Crystal & Space group & System & Method & Remark & Result & experimental value \\
\hline
GeSSe & I2$_1$2$_1$2$_1$ & - & r2SCAN meta-GGA & - & calculated smallest direct gap 2.323 eV & - \\
LaInCu2O4 & P2/m & - & DFT (PBEsol) & doubtful: the cell and its end members may not have kept one structure & energy of mixing ΔE$_{mix}$ (reference states: LaCuO$_2$ and InCuO$_2$, both in space group R$\bar{3}$m) 65.97 meV/atom & - \\
RbGaC2O6 & R-3 & on the lattice of RbAlC2O6 & r2SCAN meta-GGA & without LO-TO splitting & maximum zone-center phonon frequency (no LO-TO splitting) 1438 cm-1 & - \\
BeZn4Se5 & I-4m2 & - & PET-MAD-S 1.6 (machine-learned potential) & - & lowest zone-centre optic mode frequency (negative when imaginary) 57.48 cm-1; κ$_l$,avg (300 K) 15.10 W/m-K; lattice thermal conductivity perpendicular to the c axis at 300 K 17.14 W/m-K; average lattice thermal conductivity of the isotopically pure crystal at 300 K 15.93 W/m-K & - \\
CuMgBa$_2$ & R3m & - & M06-SX & - & calculated energy band gap 0.00 eV & - \\
AuCa$_2$O$_2$Br & R$\bar{3}$m & - & r2SCAN meta-GGA & - & lowest zone-centre optic mode frequency (negative when imaginary) 72.89 cm-1; κ$_l$,avg (300 K) 4.592 W/m-K; lattice thermal conductivity perpendicular to the c axis at 300 K 5.290 W/m-K; κ$_L$ along the c axis at 300 K 3.194 W/m-K; average lattice thermal conductivity of the isotopically pure crystal at 300 K 4.631 W/m-K & - \\
VSe$_4$ & P4/mcc & cell parameters taken from NbSe$_4$ & LDA+SOC & - & DOS within ~0.2 eV of E$_F$ 0.371 states/eV per atom & - \\
LaSi & Pnma & cell parameters taken from ZrSi & r2SCAN meta-GGA & - & calculated energy band gap 0.00 eV & - \\
Mo$_2$W$_2$GeSi$_7$ & P4mm & - & optB86b-vdW & - & volume per atom 13.8 Å3/atom & - \\
NiAs-type NbS & P63/mmc & +3% biaxial strain in the (10-10) plane & MACE-MPA-0 (machine-learned potential) & - & strain energy E$_s$ 26.37 meV/atom; average in-plane stress (σ$_{xx}$ + σ$_{yy}$)/2 (tensile > 0) 8.873 GPa & - \\
Fe$_5$Ge & P$\bar{3}$m1 & - & DFT (PBEsol) & - & single-crystal elastic constant C13 112.4 GPa; single-crystal elastic constant C33 397.5 GPa; single-crystal elastic constant C44 66.41 GPa; largest local magnetic moment (spin contribution) 2.409 Bohr magnetons; isotropic Poisson ratio (VRH) 0.334; v$_L$ (polycrystal) 5.968 km/s & - \\
ZrMgN$_2$ & I4$_1$/amd & -3% (001) biaxial strain & DFT (PBEsol) & - & calculated smallest direct gap 0.533 eV & - \\
RhRuP & F$\bar{4}$3m & - & PET-OMAD-S (machine-learned potential) & - & v$_L$ (polycrystal) 5.604 km/s; polycrystalline transverse sound velocity 2.604 km/s; Debye characteristic temperature from elastic data 364.7 K & - \\
1T-VSe2 & P-3m1 & +1.6% biaxial strain in the (0001) plane, other dimensions held & r2SCAN+D3(BJ)+SOC & - & calculated energy band gap 0.00 eV & - \\
Ta$_2$O$_5$ & Pmmn & -1% (001) biaxial strain & HSE06+BSE & - & binding energy of the first direct exciton 0.708 eV; real part of the complex refractive index at 589 nm with excitonic effects 2.221 & unstrained Ta2O5 (phase not stated): refractive index = 2.24 (single crystal, at 514.5 nm) \\
wurtzite ZnSe & - & under uniaxial strain of -0.5% in the [11$\bar{2}$0] direction & PBEsol+U & - & strain energy E$_s$ 0.136 meV/atom; uniaxial stress (tension positive) -0.387 GPa & - \\
Pb$_3$CdTe$_4$ & Pmm2 & - & r2SCAN meta-GGA & without LO-TO splitting & maximum zone-center phonon frequency (no LO-TO splitting) 121 cm-1 & - \\
GaNiMo & P$\bar{6}$2m & - & HSE06 hybrid DFT & doubtful: it includes the strain energy of another functional's geometry & ΔH$_f$ 0.02 eV per atom & - \\
Cu$_6$Pt$_5$Co & P$\bar{6}$2m & - & DFT (PBEsol) & - & magnetic moment per atom 0.14 Bohr magnetons per atom & - \\
ZnPt$_2$Rh & I$\bar{4}$m2 & - & PET-OMat-S (machine-learned potential) & without LO-TO splitting & maximum zone-center phonon frequency (no LO-TO splitting) 205 cm-1 & - \\
Co$_2$MnCrTa$_2$ & C2/m & - & DFT (PBEsol) & - & mean bond length at the Mn site for 6-fold coordination 2.369 Å; mean bond length at the Co site for 6-fold coordination 2.389 Å & - \\
WN & Cm & - & r2SCAN meta-GGA & - & electrical resistivity at 300 K 26.0 uOhm cm & - \\
InAl$_2$Ir$_3$Ru$_3$Zr$_3$ & Imm2 & - & r2SCAN meta-GGA & - & mean bond length at the In site for 8-fold coordination 2.799 Å & - \\
AlZr$_6$O & R$\bar{3}$ & - & DFT (PBEsol) & - & DOS within ~0.2 eV of E$_F$ 0.922 states/eV per atom; Voigt–Reuss–Hill shear modulus 40.55 GPa; Hill Young's modulus E$_H$ 108.9 GPa; single-crystal elastic constant C11 175.7 GPa; single-crystal elastic constant C12 81.36 GPa; single-crystal elastic constant C13 80.49 GPa & - \\
Al$_2$Zn$_3$S$_5$Se & R3 & - & r2SCAN meta-GGA & - & ΔH$_f$ -1.09 eV per atom & - \\
PtTa & Cmcm & +1.5% (010) biaxial strain & r2SCAN+SOC & - & volume per atom 16.8 Å3/atom & - \\
WV$_2$Si$_6$ & C222 & - & DFT (PBEsol) & without LO-TO splitting & maximum zone-center phonon frequency (no LO-TO splitting) 448 cm-1 & - \\
RhV & Cmcm & - & DFT (PBEsol) & - & compression modulus 256 GPa & - \\
SnNiZr$_4$ & I422 & cell parameters taken from Zr$_4$NiGe & r2SCAN meta-GGA & - & phonon contribution to the basal-plane electrical resistivity at 300 K 123.9 uOhm cm; ρ$_{ph}$(300 K) along c 77.07 uOhm cm; λ$_e$-ph 0.683; mean free path of electrons at 300 K 1.939 nm & - \\
TiLi$_2$O$_3$ & Imm2 & - & optB88-vdW & - & hole conductivity effective mass (directional harmonic mean) 1.488 m_0 & - \\
BaRh2Cu3 & P6/mmm & - & SevenNet-0 (machine-learned potential) & - & lowest zone-centre optic mode frequency (negative when imaginary) 75.10 cm-1 & - \\
ordered CuS$_{0.5}$Te$_{0.5}$ & I$\bar{4}$2d & - & DFT (PBEsol) & - & calculated energy band gap 0.00 eV & - \\